First-principles data

ScAg2Mg (space group Fm-3m), -1.2% biaxial strain in the (110) plane / DFT-PBE / average DOS within approximately ±0.2 eV of the Fermi level 0.719 states/eV per atom / mean carrier speed at the Fermi energy 4.873 10⁵ m/s / elastic strain energy 2.791 meV atom⁻¹ / average in-plane stress (σ_xx + σ_yy)/2 (tensile > 0) -1.954 GPa
orthorhombic CoPb4Y2Zn4 (space group Pmm2), (010) biaxial strain, ε = -1% / PET-OMat-S (machine-learned potential) / volume 22.1 A^3/atom